DFT results

r2SCAN meta-GGA gives Na$_{3}$LiCl$_{4}$ in Imm2, No. 44 a volume per atom of 25.1 Å3/atom.
HSE06 hybrid DFT predicts that BaCa3Al8 in P3m1 (remark: doubtful: it includes the strain energy of another functional's geometry) has a formation energy per atom of -0.27 eV/atom.
DFT (PBEsol) gives HfZr$_{3}$CN$_{3}$ in Pm$\bar{3}$m, No. 221 a Hill-averaged Poisson ratio of 0.234, a longitudinal acoustic velocity (polycrystalline average) of 7.500 km/s, an aggregate shear-wave velocity V$_{S}$ of 4.420 km/s and a Θ$_{D}$ (elastic) of 638.3 K.
DFT (PBEsol) gives MgZnTl$_{2}$F$_{6}$ in Fm$\bar{3}$m, No. 225 an average high-frequency dielectric constant of 3.379, an orientationally averaged refractive index in the long-wavelength limit of 1.838 and a birefringence (n$_{e}$ − n$_{o}$) of 0.000.
HSE06 hybrid DFT gives Cs$_{2}$SnBrCl$_{3}$I$_{2}$ in Fmm2, No. 42 a volume per atom of 39.4 Å3/atom.
GW (G₀W₀@r²SCAN) predicts that AgIn$_{2}$PS$_{2}$ in I$\bar{4}$m2, No. 119 has a calculated E$_{g}$^dir of 1.023 eV.
PET-OMAD-S (machine-learned potential) gives NbTa$_{2}$C$_{2}$ in R$\bar{3}$m, No. 166 a bulk modulus of 242 GPa.
DFT-LDA gives Mg2Cd2SeS3 in Pmm2 a formation energy per atom of -1.02 eV/atom.
r²SCAN+D3(BJ) predicts that Sb4O2S2TeSe in Cm (+1% uniaxial strain along [010]) has an E$_{strained}$ − E$_{unstrained}$ of 0.711 meV/atom and a longitudinal stress in uniaxial tension (+) or compression (−) of 0.962 GPa.
TM gives Co$_{2}$TaSi$_{2}$ in Fmmm, No. 69 a volume per atom of 12.4 Å3/atom.
r2SCAN meta-GGA predicts that SrZrSO$_{6}$ in P312, No. 149 (+1.2% shear strain between [11-20] and [0001]) has a lowest zone-center optical phonon frequency (negative if imaginary) of 52.19 cm-1, an average high-frequency dielectric constant of 3.475 and an orientationally averaged refractive index in the long-wavelength limit of 1.864.
WC predicts that Ba$_{2}$Zn$_{4}$Bi$_{3}$P in C222, No. 21 (+3% biaxial strain in the (001) plane) (remark: doubtful) has a DOS within ~0.2 eV of E$_{F}$ of 0.265 states/eV per atom.
DD-r²SCANH gives GaAlB$_{2}$N$_{4}$ in Amm2, No. 38 (-2.25% biaxial strain in the (001) plane, other dimensions held) a calculated energy band gap of 4.99 eV.
HISS+SOC predicts that In$_{6}$AlAs$_{6}$Sb in R3m, No. 160 (at 1 GPa) (remark: doubtful: the gap is so narrow that the bands may be crossed or inverted) has a calculated E$_{g}$^dir of 0.122 eV.
r²SCAN+D3(BJ)-ATM gives LaScAg$_{2}$F$_{8}$ in I4/mmm, No. 139 an average high-frequency dielectric constant of 2.752, an orientationally averaged refractive index in the long-wavelength limit of 1.659 and a birefringence (n$_{e}$ − n$_{o}$) of -0.007.
PET-OMat-S (machine-learned potential) predicts that Ga$_{3}$AlPSb$_{3}$ in Cm, No. 8 (+2% biaxial strain in the (010) plane) (remark: without LO-TO splitting) has a highest Γ-point phonon frequency of 349 cm-1.
PBE0+SOC predicts that SrZrAs2O8 in C2/m has a calculated E$_{g}$^dir of 6.239 eV.
DFT (PBEsol) gives Ag$_{3}$ZrF$_{7}$ in Cm, No. 8 a bulk modulus of 39 GPa.
HSE06 hybrid DFT predicts that Sc$_{4}$InAl in P$\bar{6}$m2, No. 187 has a DOS within ~0.2 eV of E$_{F}$ of 0.967 states/eV per atom.
MACE-MPA-0 (machine-learned potential) gives Ce$_{4}$Mn$_{4}$SiGe$_{3}$ in I4mm, No. 107 (at 20 GPa) a lowest zone-center optical phonon frequency (negative if imaginary) of 54.52 cm-1.
DFT (PBEsol) predicts that Zr$_{4}$Ni$_{4}$AlGaSb$_{2}$ in I$\bar{4}$, No. 82 has an aggregate shear-wave velocity V$_{S}$ of 3.298 km/s and a Θ$_{D}$ (elastic) of 418.4 K.
r2SCAN meta-GGA predicts that TaRhCo$_{4}$ in F$\bar{4}$3m, No. 216 has a net spin moment of 1.20 μ_B/atom.
r2SCAN meta-GGA gives Pt$_{2}$Cu$_{3}$Ni$_{3}$ in Fmmm, No. 69 an average distance d$_{avg}$ from Cu to the 12 nearest atoms of 2.583 Å.
DFT-LDA gives RuPt in P4/mmm a DOS within ~0.2 eV of E$_{F}$ of 1.333 states/eV per atom and a mean magnitude of the group velocity on the Fermi surface of 5.017 10⁵ m/s.